{"compound": "InGa₄PAs₄", "space_group": "R3m", "system": "under biaxial strain of +1.5% in the (0001) plane", "method": "PET-OMAD-S+D3(BJ) (machine-learned potential)", "lowest optical-branch frequency at the BZ center (negative for an imaginary mode) [cm^-1]": 33.55}
{"compound": "BaSrPdAg", "space_group": "Amm2", "system": "+2% biaxial strain in the (001) plane, other dimensions held", "method": "DFT (r2SCAN)", "N(E) within ~0.2 eV of EF [states/eV per atom]": 0.506, "average Fermi velocity [10⁵ m/s]": 4.978, "strain energy Es [meV per atom]": 5.511, "half-trace of the in-plane stress tensor (compression negative) [GPa]": 1.345}
{"compound": "GaAlAsSb", "space_group": "P3m1", "method": "DFT-PBEsol", "remark": "without LO-TO splitting", "maximum zone-center phonon frequency (no LO-TO splitting) [cm^-1]": 351}
{"compound": "PdAuIn₂", "space_group": "P4/mmm", "method": "hybrid DFT (HSE06)", "N(E) within ~0.2 eV of EF [states/eV per atom]": 0.251, "average Fermi velocity [10⁵ m/s]": 10.41}